{"compound": "LiHg2GaS4", "space_group": "I-42m", "method": "r²SCAN+rVV10", "volumetric mass density [g/cm^3]": 5.58, "energy relative to competing phases [meV atom⁻¹]": 26, "cohesion energy [eV per atom]": 3.00}